DFT results

According to r2SCAN+rVV10, a (10-11) slab of indium(I) sulfide [R-3m] has a specific surface energy of 0.35 J/m².

At the r²SCAN level, a (1 1 0) slab of Ag₂CdSnSeS₃ [Pc] shows a specific surface energy of 0.27 J/m².